SiGe (F-43m) with Al replacing 0.926% of the Ge atoms (2.2×10²⁰ cm⁻³), periodically doped ordered alloy, neutral impurities, r2SCAN cell parameters from before doping, excluding SOC by TASK on r²SCAN geometries (remark: not checked against measurements) → E_VBM − E_F (pristine host, rigid bands, equal hole concentration) 0.153 eV, Fermi-level density of states N(E_F) for the same number of holes in rigid host bands 2.2e+21 per eV per cm³
heavily zinc-doped InAs (F-43m, 1.1×10²¹ dopant atoms/cm³ on 6.25% of the indium sites), periodic dopant array, charge state q = 0, cell fixed to the undoped r2SCAN+rVV10 lattice, no SOC by HSE06 on r²SCAN geometries (remark: not checked against measurements) → E_VBM − E_F of the pure host at equal hole concentration with a homogeneous compensating background charge 0.299 eV
InP (F-43m) with C replacing 1.56% of the P atoms (3.1×10²⁰ cm⁻³), periodic dopant array, charge state q = 0, cell fixed to the undoped r2SCAN+rVV10 lattice, no SOC by LAK on r²SCAN geometries (remark: not checked against measurements) → E_VBM − E_F of the pure host at equal hole concentration with a homogeneous compensating background charge 0.105 eV
Si3Ge (P-4m2) with B on 3.12% of the Ge sites (3.8×10²⁰ cm⁻³), ordered alloy, periodic array of neutral dopants, at the undoped r2SCAN lattice, no spin-orbit coupling by r2SCAN (remark: not checked against measurements) → E_VBM − E_F of the pure host at equal hole concentration with a homogeneous compensating background charge 0.187 eV
Nb-doped 2H-MoS2 (P63/mmc) with 4.17% of Mo sites substituted (7.7×10²⁰ cm⁻³), bulk layered structure, periodically repeated neutral impurities, r2SCAN+rVV10 lattice of the pure host, spin-orbit coupling not included by LAK on r²SCAN+rVV10 geometries (remark: not checked against measurements) → E_VBM − E_F (pristine host, rigid bands, equal hole concentration) 0.386 eV, Fermi-level density of states N(E_F) for the same number of holes in rigid host bands 3.3e+21 per eV per cm³
Si3Ge (space group P-4m2) in which Al replaces 1.04% of the Si atoms (3.8×10²⁰ cm⁻³), ordered alloy, periodic array of neutral dopants, site beside 2 Si and 2 Ge, at the undoped r2SCAN lattice, site symmetry mm2, no spin-orbit coupling by TASK on r²SCAN geometries (remark: not checked against measurements; another form is close in energy, and other methods may prefer it) → E_VBM − E_F (pristine host, rigid bands, equal hole concentration) 0.209 eV, Fermi-level density of states N(E_F) for the same number of holes in rigid host bands 3e+21 per eV per cm³
Si3Ge (space group P-4m2) in which Al replaces 1.56% of the Ge atoms (1.9×10²⁰ cm⁻³), periodically doped ordered alloy, neutral impurities, r2SCAN cell parameters from before doping, excluding SOC by TASK on r²SCAN geometries (remark: not checked against measurements) → E_VBM − E_F (pristine host, rigid bands, equal hole concentration) 0.138 eV, Fermi-level density of states N(E_F) for the same number of holes in rigid host bands 2.3e+21 per eV per cm³
SiGe (F-43m) with Al on 1.56% of the Si sites (3.7×10²⁰ cm⁻³), ordered alloy, periodic array of neutral dopants, at the undoped r2SCAN lattice, no spin-orbit coupling by r2SCAN (remark: not checked against measurements) → E_VBM − E_F of the pure host at equal hole concentration with a homogeneous compensating background charge 0.190 eV
GaAs (F-43m) with Si replacing 3.12% of the As atoms (6.9×10²⁰ cm⁻³), without spin-orbit coupling, periodic arrangement of neutral dopant atoms, undoped bulk r2SCAN cell dimensions by r2SCAN (remark: not checked against measurements) → E_VBM − E_F of the pure host at equal hole concentration with a homogeneous compensating background charge 0.224 eV
InP (F-43m) with Be replacing 1.56% of the In atoms (3.1×10²⁰ cm⁻³), periodic dopant array, charge state q = 0, cell fixed to the undoped r2SCAN+rVV10 lattice, no SOC by r2SCAN (remark: not checked against measurements) → hole Fermi energy measured down from the top of the valence band 0.109 eV, conduction band minimum relative to the Fermi level 1.190 eV
SiGe (F-43m) with Al on 3.7% of the Ge sites (8.7×10²⁰ cm⁻³), ordered alloy, periodic array of neutral dopants, at the undoped r2SCAN lattice, no spin-orbit coupling by r2SCAN (remark: not checked against measurements) → E_VBM − E_F of the pure host at equal hole concentration with a homogeneous compensating background charge 0.328 eV
P63mc GaN containing 2.7×10²¹ cm⁻³ of Mg_Ga substitutional defects (6.25% of Ga sites), without spin-orbit coupling, periodic arrangement of neutral dopant atoms, undoped bulk r2SCAN cell dimensions by HSE06 on r²SCAN geometries (remark: not checked against measurements) → E_VBM − E_F of the pure host at equal hole concentration with a homogeneous compensating background charge 0.311 eV
In-doped Ge (Fd-3m, 8.1×10²⁰ cm⁻³, 1.85 at.% substitutional In), non-SOC calculation, ordered array of neutral impurities, host at its undoped r2SCAN lattice constants, conduction band edge defined at L by TASK on r²SCAN geometries (remark: not checked against measurements) → hole Fermi energy measured down from the top of the valence band 0.391 eV, conduction band minimum relative to the Fermi level 1.058 eV
SiC (polytype 4H, P63mc) with 3.8×10²⁰ cm⁻³ of Ga impurities at 0.781% occupancy of the Si sublattice, r2SCAN cell dimensions of the dopant-free crystal, periodic neutral dopants, h site 4-fold coordinated by C, local point group 3m, spin-orbit effects excluded by TASK on r²SCAN geometries (remark: not checked against measurements; another form is close in energy, and other methods may prefer it) → E_VBM − E_F of the pure host at equal hole concentration with a homogeneous compensating background charge 0.087 eV
4H-SiC (P63mc) with In on 2.08% of the Si sites (1.0×10²¹ cm⁻³), periodic array of neutral dopants, site beside 4 C (hexagonal), at the undoped r2SCAN lattice, site symmetry 3m, no spin-orbit coupling by LAK on r²SCAN geometries (remark: not checked against measurements; another form is close in energy, and other methods may prefer it) → hole Fermi energy measured down from the top of the valence band 0.111 eV, conduction band minimum relative to the Fermi level 3.053 eV
Ta-doped 2H-MoSe2 (P63/mmc) with 2% of Mo sites substituted (3.2×10²⁰ cm⁻³), bulk layered structure, periodically repeated neutral impurities, r2SCAN+rVV10 lattice of the pure host, spin-orbit coupling not included by TASK on r²SCAN+rVV10 geometries (remark: not checked against measurements) → E_VBM − E_F of the pure host at equal hole concentration with a homogeneous compensating background charge 0.190 eV
Tl-doped Ge (Fd-3m, 3.12 at.% substitutional Tl, 1.4×10²¹ cm⁻³), non-SOC calculation, ordered array of neutral impurities, host at its undoped r2SCAN lattice constants, conduction band edge defined at L by r2SCAN (remark: not checked against measurements) → hole Fermi energy measured down from the top of the valence band 0.463 eV, conduction band minimum relative to the Fermi level 0.747 eV
In-doped Ge (Fd-3m, 3.12 at.% substitutional In, 1.4×10²¹ cm⁻³), non-SOC calculation, ordered array of neutral impurities, host at its undoped r2SCAN lattice constants, conduction band edge defined at L by TASK on r²SCAN geometries (remark: not checked against measurements) → E_VBM − E_F of the pure host at equal hole concentration with a homogeneous compensating background charge 0.540 eV
GaAs (F-43m) with C replacing 3.12% of the As atoms (6.9×10²⁰ cm⁻³), without spin-orbit coupling, periodic arrangement of neutral dopant atoms, undoped bulk r2SCAN cell dimensions by HSE06 on r²SCAN geometries (remark: not checked against measurements) → E_VBM − E_F of the pure host at equal hole concentration with a homogeneous compensating background charge 0.232 eV
Si3Ge:B (P-4m2, 12.5% of Ge sites, [B] = 1.5×10²¹ cm⁻³), periodically doped ordered alloy, neutral impurities, r2SCAN cell parameters from before doping, excluding SOC by LAK on r²SCAN geometries (remark: not checked against measurements) → hole Fermi energy measured down from the top of the valence band 0.408 eV, conduction band minimum relative to the Fermi level 1.343 eV
As-doped 2H-WSe2 (P63/mmc) with 2.08% of Se sites substituted (6.7×10²⁰ cm⁻³), bulk layered structure, periodically repeated neutral impurities, r2SCAN+rVV10 lattice of the pure host, spin-orbit coupling not included by r²SCAN on r²SCAN+rVV10 geometries (remark: not checked against measurements; the sampled k-points may miss some valleys) → hole Fermi energy measured down from the top of the valence band 0.271 eV, conduction band minimum relative to the Fermi level 1.356 eV
GaAs (F-43m) with Be on 6.25% of the Ga sites (1.4×10²¹ cm⁻³), periodic array of neutral dopants, at the undoped r2SCAN lattice, no spin-orbit coupling by HSE06 on r²SCAN geometries (remark: not checked against measurements) → E_VBM − E_F of the pure host at equal hole concentration with a homogeneous compensating background charge 0.358 eV
V-doped 2H-MoS2 (P63/mmc) with 4.17% of Mo sites substituted (7.7×10²⁰ cm⁻³), bulk layered structure, periodically repeated neutral impurities, r2SCAN+rVV10 lattice of the pure host, spin-orbit coupling not included by HSE06 on r²SCAN+rVV10 geometries (remark: not checked against measurements) → E_VBM − E_F (pristine host, rigid bands, equal hole concentration) 0.408 eV, Fermi-level density of states N(E_F) for the same number of holes in rigid host bands 3.2e+21 per eV per cm³
Nb-doped 2H-WS2 (P63/mmc) with 3.12% of W sites substituted (5.7×10²⁰ cm⁻³), bulk layered structure, periodically repeated neutral impurities, r2SCAN+rVV10 lattice of the pure host, spin-orbit coupling not included by LAK on r²SCAN+rVV10 geometries (remark: not checked against measurements) → E_VBM − E_F of the pure host at equal hole concentration with a homogeneous compensating background charge 0.368 eV